Computed values

1. antiperovskite La3InN: PBE formation energy -0.9 eV/atom
2. LuVCd (I4mm): PBEsol (remark: not the ground state) formation energy 0.3 eV/atom
3. MgCNi3 (Pm-3m): revTPSS formation energy -0.1 eV/atom
4. B2NP (R3m): r2SCAN (remark: doubtful: it includes the strain energy of another functional's geometry) formation energy -0.3 eV/atom